First-principles data

We ran DFT-r2SCAN on the (010) surface plane of Bi$_{2}$Rh$_{2}$Sr (space group P2$_{1}$/m, #11) (9.5 Å thin film) and found that its mean NN distance is 2.750 Å, its film thickness t from the outermost nuclear positions is 7.669 Å and its separation of the closest pair of atoms is 2.604 Å.
We ran DFT-HSE06 on the (11-20) surface plane of GaYN$_{2}$ (space group P3m1, #156) (7.0 Å thin film) and found that its mean NN distance is 1.967 Å, its film thickness t from the outermost nuclear positions is 5.665 Å and its separation of the closest pair of atoms is 1.855 Å.
We ran DFT-PBEsol on the (110) surface of Sc5IrIn4 (space group P4/mmm) (4.5 Å film) and found that its mean NN distance is 2.934 Å, its film thickness t from the outermost nuclear positions is 2.363 Å and its separation of the closest pair of atoms is 2.610 Å.
When the (11-20) surface plane of HfYN$_{2}$ (space group R-3m, #166) (6.5 Å thin film) is calculated with DFT-r2SCAN, the mean NN distance is 2.130 Å, the film thickness t from the outermost nuclear positions is 5.317 Å and the separation of the closest pair of atoms is 2.049 Å.